Within r²SCAN, CsLaSTe (R3m, No. 160) is found to have a computed smallest direct gap of 2.411 eV.
Within r2SCAN50, In2Al5P3As4 (R3m, No. 160) is found to have a computed smallest direct gap of 4.288 eV.
Within PBEsol, RbLiZnS2 (C2/c, No. 15) ((100)-plane biaxial strain: +3%) is found to have a computed smallest direct gap of 2.486 eV.
RbCl3 (R-3m) was studied in DD-r2SCANH, where its computed smallest direct gap equals 6.473 eV.